| formula | space group | system | method | remark | result |
|---|---|---|---|---|---|
| SnTe | Cmcm | -1.5% uniaxial strain along [100], other dimensions held | rev-vdW-DF2 | - | nearest-neighbor distance averaged over all atoms 2.950 Å; shortest Te nearest-neighbour distance 2.950 Å; longest Te–neighbour distance in the first coordination sphere 3.185 Å |
| hexagonal CuH | No. 186 | - | vdW-DF | - | theoretical band gap 0.6 eV |
| cubic YMg | No. 221 | cell parameters taken from YZn | GGA-PBE | - | DOS within ~0.2 eV of EF 1.062 states/eV per atom; ⟨vF⟩ 3.107 10⁵ m/s; Voigt–Reuss–Hill shear modulus 33.36 GPa; Young's modulus E in the Hill approximation 86.95 GPa; stiffness matrix element C11 92.48 GPa; stiffness matrix element C12 64.32 GPa |
| hexagonal NaLiS2 | No. 194 | - | GGA-PBEsol | - | mean atomic volume 19 Å3/atom |
| Cd4SeTe3 | P3m1 | +2% biaxial strain in the (0001) plane | r²SCAN | - | me* 0.10 mₑ |
| trigonal Co6Pd | No. 164 | - | GGA-PBEsol | - | DOS within ~0.4 eV of EF 0.959 states/eV per atom; spin polarization P close to the Fermi level -52.42 %; maximum atom-resolved spin moment 1.718 μB |
| orthorhombic Si2CN4 | No. 41 | under biaxial strain of +2.4% in the (001) plane, other dimensions fixed | GFN1-xTB (tight binding) | - | E_strained − E_unstrained 19.13 meV/atom; mean in-plane normal stress in the tension-positive convention 8.512 GPa |
| orthorhombic Cu5In | No. 25 | - | DFT-LDA | - | mean atomic volume 13 Å3/atom |
| Cd5ZnS5Se | P2 | - | DFT-LDA | - | hole effective mass mh* harmonically averaged over directions 0.251 mₑ |
| RuCo3Si4 | R3 | - | r²SCAN | - | magnetic moment per atom 0.1 Bohr magnetons per atom |
| tetragonal Mg6AuAg | No. 123 | P4/mmm site ordering, fraction of unlike pairs = 67% | MACE-MPA-0 (machine-learned potential) | - | mean atomic volume 20 Å3/atom |
| tetragonal KBiZr2O6 | No. 121 | - | GGA-PBEsol | - | formation energy per atom -2.7 eV atom⁻¹ |
| orthorhombic Co6GeSi5 | No. 25 | - | SevenNet-l3i5 (machine-learned potential) | - | lowest q = 0 optical phonon frequency ν_opt (minus sign if imaginary) 67.11 cm⁻¹ |
| monoclinic Ba3Al2TiO8 | No. 8 | (001) biaxial strain, ε = -1% | MACE-MPA-0 (machine-learned potential) | - | mean atomic volume 15 Å3/atom |
| Ga5PAs4 | R3m | -0.5% biaxial strain in the (0001) plane | GGA-PBE | - | ε⊥ (normal to the (0001) plane) 0.211 % |
| cubic CoCaCr4O8 | No. 216 | - | GGA-PBEsol | not the ground state | magnetic moment per atom 1.1 Bohr magnetons per atom |